Calculations on Co1 Ni5 [P4/mmm, tetragonal] with HSE03 yield a magnetic moment of 1.05 μB/atom.
Calculations on Al2 Ga2 O8 Ti1 [C2/m, monoclinic] with GGA-PBEsol yield an E_form of -2.63 eV/atom.
With rSCAN, we obtain for Au1 Ta3 [Pm-3n, cubic] (at the lattice parameters of Hf3Au) a DOS within ~0.2 eV of E_F of 1.375 states/eV per atom.
With r²SCAN, we obtain for Se1 Te7 Zn8 [P-4m2, tetragonal] a cell volume per atom of 27.8 A^3/atom.
With HSE06+D3(BJ), we obtain for orthorhombic silicon(IV) selenide a theoretical band-gap energy of 2.67 eV. As measured, SiSe2 (phase not stated) has a band gap of 2.4 eV.
Calculations on S3 Te1 V1 Zr1 [P3m1, trigonal] with vdW-DF2 yield a DOS within ~0.2 eV of E_F of 0.668 states/eV per atom, a spin polarization around the Fermi energy of 81.33 % and a largest local spin magnetic moment μ_spin of 1.324 Bohr magnetons.
Calculations on Ga2 N4 Sc1 Y1 [P4/mmm, tetragonal] with GGA-PBEsol yield a DOS within ~0.2 eV of E_F of 0.118 states/eV per atom, an arithmetic mean of the Voigt and Reuss shear moduli of 120.0 GPa, a polycrystalline Young's modulus (Hill) of 295.9 GPa, a C11 of 327.8 GPa, a C12 of 108.8 GPa and a C13 of 120.5 GPa.
Calculations on Cr2 Ni3 Pt3 [Fmmm, orthorhombic] with MACE-MPA-0 (machine-learned potential) yield an E_form of -0.17 eV/atom.
With GGA-PBEsol, we obtain for C3 Nb1 Ta4 V1 [P3m1, trigonal] (remark: without LO-TO splitting) a highest Γ-point phonon frequency of 675 cm^-1.
With r²SCAN, we obtain for Au1 Nb6 Ta1 [Pm-3, cubic] (remark: doubtful) a λ of 1.588 and an electron mean free path at 300 K of 0.977 nm.
With GGA-PBEsol, we obtain for Ag1 Nb5 [Cmmm, orthorhombic] a DOS within ~0.2 eV of E_F of 0.951 states/eV per atom.
With r²SCAN+D3(BJ), we obtain for S4 Ta1 Zr1 [Cm, monoclinic] a cell volume per atom of 20.9 A^3/atom.